Calculated properties

Al8SbAs7 in #216, P substituting for As, ordered alloy, 24g site, 4 Al neighbours at a mean 2.47 Å; DD-RSH-CAM; shortest P–Al separation, defect charge 0 2.39 Å; Δr(P) from the lattice site, q = 0 0.00 Å
non-crystalline Ga-Zn oxide of metal composition Ga:Zn = 2:1, O atom (of a hydroxyl; neighbours Ga at 1.84 Å (which has 4 O), Zn at 1.89 Å (4 O); H at 0.987 Å; 0.99 Å from the defect) at interstitial H (charge +1; as a hydroxyl; nearest metals Zn at 2.4 Å, Ga at 2.5 Å, Ga at 2.8 Å, Ga at 2.8 Å and Ga at 2.9 Å); r2SCAN ΔSCF (remark: a learned potential made the glass; includes a lasting rearrangement of the glass; without the cell's charged background, about 0.2 eV higher per unit of positive charge); O 1s core-level binding energy shift relative to the O average in the defect-free film 1.43 eV
non-crystalline Ga-Zn oxide of metal composition Ga:Zn = 1:1, O atom (neighbours Ga at 1.83 Å (which has 4 O), Ga at 1.90 Å (4 O), Zn at 1.98 Å (4 O); 3.75 Å from the defect) at an O vacancy (charge 0; the missing O was bonded to 2 Ga and 2 Zn; nearest metals Ga at 1.2 Å, Ga at 1.6 Å, Zn at 2.4 Å, Zn at 2.4 Å and Zn at 3.4 Å), 1 eV broadening applied, energy calibrant: measured ZnO peak; r2SCAN with a full core hole (remark: such values missed their lab check; a learned potential made the glass); X-ray absorption onset E_onset at the O K edge (0.25 Mb criterion) 532.24 eV; intensity-weighted mean energy of the O K-edge absorption (528–548 eV) 538.87 eV; O K-edge XAS peak position (1st of 3 peaks) 536.2 eV; energy position of oxygen K-edge XANES peak 2 of 3 538.1 eV; position of the 3rd of 3 oxygen K-edge X-ray absorption peaks 543.4 eV
an intermediate of the gas-phase reaction Ru(C2H5)Cp(CO)2 + Si(OH)(CH3)(OSiH3)2 → Ru(OSi(CH3)(OSiH3)2)Cp(CO)2 + C2H6, singlet, in which the incoming O or N is bound to a CO's carbon, off the path; second reactant: a molecular model of a silanol beside a methyl; surface modeled: a low-k organosilicate; ωB97M-V//ωB97X-D3(BJ) (remark: not checked against measurements); ΔH_298 with respect to the isolated reactants 38.6 kJ/mol
beta-carborundum, B–C complex (B_Si–C_Si), 3C polytype, charge 0, Cs symmetry, local vibrational mode: the 4th highest of 6, mostly of atoms other than the defect's C and B, in a phonon gap; r2SCAN (remark: its lab check passed, but had no case like this); harmonic frequency 699 cm^-1; vibrational frequency in the harmonic approximation with the defect's C labelled as ¹³C rather than ¹²C 698 cm^-1; harmonic frequency with one ¹²C atom 1.68 Å from the defect's C replaced by ¹³C 691 cm^-1
Cu substituting for Al at the Σ5 (310)[001] symmetric tilt grain boundary in θ-CuAl2, solute coverage of 2.2 nm⁻²; r2SCAN + Landauer transport (remark: this method missed its lab check on pure metals' clean boundaries; may include another fault beside the boundary; may not be converged); excess specific resistance relative to the clean boundary 0.062 fΩ m²; RA product 0.564 fΩ m²; mean electron reflectivity 34.3 %; Landauer conductance per unit area 0.6076 ×10¹⁵ S/m²
Si dangling bond (backed by two N and one O) with an added CH3 near the Si4O5N2/Si(001) interface, a-Si4O5N2 side of interface 1, d = 1.9 Å; r2SCAN (remark: one site in one model; the site was built around H, so may be tight; a lower structure may be missing; not checked against measurements); passivation reaction energy (negative if exothermic) exchanging atoms with graphite and H2 molecules (Fermi level at mid-gap of Si) -2.19 eV; defect passivation energy with CH4 as the reactant and 1/2 H2 as the byproduct (Fermi energy at the center of the silicon bandgap, negative if exothermic) -0.95 eV
model 4 of a 4H-SiC slab with SiO2-covered polar surfaces, C atom (bonded to 1 H at 1.08 Å, 1 C at 1.55 Å and 2 Si at 1.85 to 1.93 Å; 1.2 Å from the defect's centre; 1.5 Å into the 4H-SiC from the interface at the Si face (0001) of 4H-SiC) at a regular C-C bond with added 2 F (charge 0; 0.4 Å into the 4H-SiC from the interface at the Si face (0001) of 4H-SiC) in a stack; PBEsol ΔSCF on HSE06 geometries (remark: atoms' shifts narrowly missed their lab check; one small model of the interface; a bond of the stack has broken; the named bond stays whole, and another breaks); ΔEB(C 1s) relative to the same atom in the defect-free system -0.32 eV; initial-state term of ΔEB(C 1s) relative to the same atom in the defect-free model -0.63 eV; C 1s ΔBE, final-state part (with defect minus without, same atom) 0.31 eV
amorphous multicomponent oxide with In, Ga and Zn cations in a mole ratio of 1:2:1, O atom (bonded to 1 In and 2 Ga; 3.16 Å from the defect) at interstitial H (charge -1; as a hydroxyl; nearest metals Zn at 2.3 Å, Zn at 2.4 Å, Ga at 2.6 Å, Zn at 2.8 Å and Ga at 3.1 Å); HSE06 on r2SCAN geometries (remark: such values missed their lab check; a learned potential made the glass; metals trap two of the electrons, and in HSE06 such forms are almost never as stable as charge +1); C_Q(¹⁷O) 4.70 MHz
zinc blende GaN with Li on 8.33% of the cation sites and Ti on 16.7% of the cation sites, stress-free, one quasi-random Ga36Ti8Li4N48 cell; PBEsol (remark: not checked against measurements); a-axis lattice parameter 4.517 Å
non-crystalline Ga2O3, Ga atom (bonded to 4 O; 3.09 Å from the defect) at interstitial H (charge +1; as a hydroxyl; nearest metals Ga at 2.5 Å, Ga at 2.5 Å, Ga at 2.6 Å, Ga at 2.8 Å and Ga at 2.8 Å); r2SCAN (remark: such values missed their lab check; a learned potential made the glass); C_Q (e²qQ/h) of ⁷¹Ga 6.7 MHz; ηQ 0.49
gas-phase oxidative addition Ru(tmm)(CO)2 + Cl2 → Ru(tmm)Cl2(CO)2, tmm: trimethylenemethane; PW6B95-D3(BJ) on a saddle from the learned potential OrbMol-v2 (remark: not checked against measurements; DFT didn't confirm this saddle); saddle-point electronic energy on the singlet PES relative to the reactant asymptote 5.6 kJ/mol
superlattice of alternating (111) layers of perovskite CaTiO3 and CaZrO3, 2 and 2 cation planes in turn, stress-free, space group Pc, pseudocubic axes a ≤ b ≤ c, single domain at 0 K and fixed strain; LDA (remark: the same calculation in r2SCAN+rVV10 missed its lab check; r2SCAN+rVV10 overestimates undoped CaTiO3's permittivity); smallest principal component of the static permittivity tensor 57.2; intermediate principal value of the static permittivity tensor 64.4; highest principal value of the static permittivity tensor 75.4
cation–anion codoped Pca2₁ Hf0.5Zr0.5O2 (Gd on 12.5% of cation sites, F on 6.25% of anion sites), 0 GPa, one Hf14Zr14Gd4O60F4 quasirandom supercell, spatially uniform +P to −P switching, tetragonal pathway; r2SCAN+rVV10 (remark: not checked against measurements; the tetragonal structure is distorted); ferroelectric switching barrier 57.0 meV per formula unit; total energy change on polarization reversal with the dopant configuration frozen 15.6 meV per formula unit; Psp (half the switching charge along c) 47.0 μC/cm2
non-crystalline In2O3, In atom (bonded to 6 O; 3.30 Å from the defect) at interstitial H (charge -1; as H on metal; nearest metals In at 1.8 Å, In at 2.0 Å, In at 2.9 Å, In at 3.1 Å and In at 3.1 Å); r2SCAN (remark: such values missed their lab check, which had only other elements; a learned potential made the glass; usually not the lowest form at this charge; includes a lasting rearrangement of the glass); ¹¹⁵In C_Q 167 MHz; ηQ 0.86
diamond cubic elemental silicon in #227, Ge–Te complex (Ge_Si–Te_Si), charge +1, spin 1/2, about C3v symmetry, nucleus: Si with 4 Si at 2.36 Å, 4.47 Å from the atom with the most spin, mean of 3 alike; r2SCAN on HSE06 geometries (remark: probably depends on the cell's size; sensitive to the k-mesh; the isotropic part lacks core polarization); ²⁹Si isotropic hf coupling (Axx + Ayy + Azz)/3 -15.3 MHz; axial spin-dipolar term b of the ²⁹Si A-tensor (A∥ = a_iso + 2b) 0.12 MHz
theta-aluminium oxide in #12, N–vacancy complex (N_O–Vac_Al), charge +3, spin 1/2, on the Al site with 4 O at a mean 1.77 Å and the O site with 3 Al at a mean 1.83 Å, about Cs symmetry, nucleus: Al with 4 O at 1.74 to 1.89 Å, 2.86 Å from the atom with the most spin, mean of 2 alike; HSE06; ²⁷Al CQ 16.3 MHz; quadrupolar asymmetry parameter ηQ 0.77; net spin within the atom's Voronoi cell 0.001 electrons; d-orbital spin population in the atom's PAW sphere 0.001 electrons
initially bare InP(110), after adsorbing 1.4 N per nm², removal of one surface atom as In(g), 1.47 nm² cell; rev-vdW-DF2//r2SCAN+rVV10 (remark: not checked against measurements; a rebuilt layer, which a real surface needn't reach; an upper bound; this coverage is unstable against its neighbours, or a lower structure was missed); removal energy of the most easily removed site found, with surface species providing any ligands 2.44 eV
C in Fd-3m, O on C's site next to Sn on C's site, charge -1, spin 1/2, about C1 symmetry, nucleus: Sn with 1 O at 1.84 Å and 7 C at 1.92 to 2.56 Å, part of the defect, 2.52 Å from the atom with the most spin; DD-PBE0 on HSE06 geometries (remark: the isotropic part lacks core polarization); Fermi contact term of the ¹¹⁹Sn hyperfine interaction 183 MHz; anisotropic part (A∥ − a)/2 of the ¹¹⁹Sn hyperfine interaction -6.55 MHz
zinc-blende GaAs in F-43m, Ga on As's site next to Zn on Ga's site, charge -1; r2SCAN; net Bader charge of one gallium atom located 1.5 Å from the centre of the defect 0.05 e; average partial charge from Bader analysis of 3 arsenic atoms 3.0 Å away from the defect center -0.68 e; average partial charge from Bader analysis of 3 gallium atoms 3.1 Å away from the defect center 0.43 e; average partial charge from Bader analysis of 2 gallium atoms 4.2 Å away from the defect center 0.67 e; net Bader charge of one arsenic atom located 4.3 Å from the centre of the defect -0.67 e; average partial charge from Bader analysis of 3 gallium atoms 5.0 Å away from the defect center 0.66 e
gaseous Mo(N(CH3)2)3I; PBE0-D3(BJ)//ωB97X-D3(BJ); singlet–triplet gap (ET − ES) 8.0 kJ/mol
(0001) surface of β-Si3N4 terminated by Cl (6.0 nm⁻²) and NH (6.0 nm⁻²), etch step (*N)2SiCl2 + HF(g) → (*N)SiCl2F + *NH (HF breaking the Si-N back bond; once the site has reacted with 1 HCl; the site also has a dative bond to *NH2), 1.50 nm² slab model; HSE06-D3(BJ)//r2SCAN+rVV10 with a ωB97M-V cluster correction (remark: not checked against measurements; includes the relief of any strain from the step before; other bonds change too); energy of the product state with respect to the non-interacting reactants -1.82 eV
hafnium diboride in #191, mode I cleavage on (10-10), AlB2-type lattice, fracture surfaces ending in Hf and B respectively, their top layers 0.91 Å apart in the bulk; r2SCAN (remark: r2SCAN probably overstates the clean faces' magnetism); decohesion energy without relaxation at a separation of 0.15 Å beyond the equilibrium interplanar spacing 0.264 J/m²; decohesion energy without relaxation at a separation of 0.3 Å beyond the equilibrium interplanar spacing 0.894 J/m²; decohesion energy without relaxation at a separation of 0.45 Å beyond the equilibrium interplanar spacing 1.708 J/m²; decohesion energy without relaxation at a separation of 0.56 Å beyond the equilibrium interplanar spacing 2.350 J/m²; decohesion energy without relaxation at a separation of 0.6 Å beyond the equilibrium interplanar spacing 2.585 J/m²; decohesion energy without relaxation at a separation of 0.8 Å beyond the equilibrium interplanar spacing 3.722 J/m²
Tm-doped polar orthorhombic HfO2 (Pca2₁) with Tm on 12.5% of cation sites and charge-compensating vacancies on 3.12% of O sites, 0 GPa, one Hf28Tm4O62 quasirandom supercell, spatially uniform +P to −P switching, tetragonal pathway; r2SCAN+rVV10; anion switching displacement relative to the cations (mean) 0.422 Å; average dynamical charge per anion along the switching path -1.99 e
12.5 cat% Al-doped polar orthorhombic ZrO2 (Pca21) with charge-compensating vacancies on 3.12% of the oxygen sites and dopants sequentially filling neighboring cation layers perpendicular to the c axis, σ = 0, Zr28Al4O62 supercell; HSE06 (remark: not checked against measurements; the polar phase is strongly distorted); a-axis lattice parameter 5.264 Å; unit-cell dimension along the b axis 5.029 Å; unit-cell dimension along the c axis 5.047 Å
2-atom Mn cluster on the unpassivated (001) surface of β-Mo2N-type tetragonal W2N, putative ground state, reactive adsorption included; r2SCAN+rVV10 (remark: this method missed its lab check; it reacts with the surface, and a lower structure may well be missing; the slab's magnetism may be an artefact; its magnetic state differs between methods; the surface is metastable, as it has a lower form); energy gain per atom on clustering of isolated adatoms (positive if clustering is favorable) 0.00 eV; per-atom atomisation energy of the adsorbed cluster into gas-phase atoms, leaving the clean slab 3.82 eV
elementary step HCOOH(ad) → CHOH(ad) + O(ad) on acac-modified Rh(211) (ligand density 1.7 nm⁻²), 1.78 nm² cell, acac: acetylacetonate; harmonic transition-state theory on RPBE//rev-vdW-DF2; log10(k1/s⁻¹), forward step, T = 200 °C 0.5; log10(k1/s⁻¹), forward step, T = 300 °C 2.5; log10(k1/s⁻¹), forward step, T = 400 °C 3.8; log10 of the backward rate constant in site⁻¹ s⁻¹ at 300 °C and unit coverages 1.5
the reaction AlH(CH3)2* → AlH(CH3)* + CH3* on Al/Rh-terminated RhAl(110) precovered with 3.0 PF3 per nm², 1.01 nm² cell; rev-vdW-DF2 (remark: this method missed its lab check on clean surfaces' barriers; the layer rearranges into a higher form than its reference, and a lower one may exist); forward activation barrier from the adsorbed reactant 0.27 eV; saddle-point energy with respect to the gaseous reactant -1.91 eV
Pd_4 on TiN(111):F, with F in all sites of the next N layer, lowest-energy structure found, unreacted with the surface; r2SCAN+rVV10 (remark: this method missed its lab check; rests on an intact structure that is metastable against reacting with the surface; an idealized termination); energy gain per atom on clustering of isolated adatoms (positive if clustering is favorable) 1.00 eV; E_(N−1) + E1 − EN (adsorbed clusters and isolated adatom) 2.18 eV; per-atom atomisation energy of the adsorbed cluster into gas-phase atoms, leaving the clean slab 2.11 eV; fragmentation energy, N → 2 + 2 atoms, both fragments adsorbed 4.29 eV
monoclinic HfO2 in P21/c, interstitial Ni, net spin 1 μB at charge +3 and 0 μB at charge +2; DD-r2SCAN + one-dimensional multiphonon theory with HSE06 coupling (remark: the host also self-traps holes; the repulsion is overstated; depends on where the coupling is taken; such values missed their lab check badly, and real capture can be far faster); direct multiphonon-emission cross section for valence-band hole capture at 300 K, q = +2 4.7e-21 cm²
reaction H2* + Cl* → HCl* + H* on Si-terminated C54-TiSi2(111) precovered with 10.3 Cl per nm², lateral cell area: 1.36 nm²; r2SCAN+rVV10//rev-vdW-DF2 (remark: the same calculation in rev-vdW-DF2 missed its lab check on clean surfaces' barriers; the layer has a lower arrangement that the search missed; the barrier may be far too high, as the path may not begin at the reactant's lowest pose; the surface itself rearranges; may include a further rebuilding of the surface; a lower path, on which other bonds change too, may exist); transition-state destabilization relative to the clean surface, both energies referenced to the gas (positive = less stable) 0.90 eV
LiRh3 in Imm2; RPBE (remark: not checked against measurements); spin-summed Fermi surface area 45.4 Å⁻²; mean Fermi velocity vF 5.09 ×10⁵ m/s; DOS at EF 0.933 states/(eV atom)